* Zr3WRu2Si3 (space group Amm2), (010) surface, 11.8 Å film: DFT-r2SCAN work function Φ 4.0 eV
* ordered Sc0.5In0.5N (space group P4/mmm), (110) face, 4.6-Å-thick slab: DFT-PBEsol γ_surf 1.0 J m⁻²
* GeSiN2O (space group Cm), (010) face, 9.0-Å-thick slab: DFT-HSE06 valence band maximum below the vacuum level 7.5 eV
* rhombohedral elemental antimony (space group R-3m), (10-11) face, 10.8-Å-thick slab: WC work function Φ 4.6 eV [experiment: Sb (R-3m): work function = 4.55 eV (polycrystal, preferred literature value)]